Calculated properties

1. BaAu3B2 (space group P6/mmm): DFT (PBEsol) energy of formation 0.12 eV/atom
2. rhombohedral Ca2 La1 O2 (space group #166): SevenNet-0 (machine-learned potential) (remark: doubtful: it includes the strain energy of another functional's geometry) energy of formation -2.24 eV/atom
3. Zr4As3PTe2Se2 (space group P1): DFT (PBEsol) energy of formation -1.05 eV/atom
4. tetragonal Fe6 Ga1 Ge1 (space group #123): r2SCAN+rVV10 energy of formation -0.12 eV/atom
5. monoclinic In3 S3 Sb1 (space group #8): rMS-RPBEl (remark: doubtful: it includes the strain energy of another functional's geometry) energy of formation -0.33 eV/atom
6. tetragonal In1 Pd2 Pt1 (space group #123): r2SCAN meta-GGA energy of formation -0.47 eV/atom
7. tetragonal Mo1 Pt1 (space group #123): r2SCAN meta-GGA energy of formation -0.28 eV/atom
8. hexagonal Ag1 Sn2 (space group #194): optB88-vdW energy of formation 0.11 eV/atom